Computed values

ZrPdCu₂ (space group Pmmn, no. 59); r2SCAN; elastic constant C11: 250 GPa; elastic constant C12: 116 GPa; elastic constant C13: 94.4 GPa; elastic constant C22: 204 GPa; elastic constant C23: 129 GPa; elastic constant C33: 240 GPa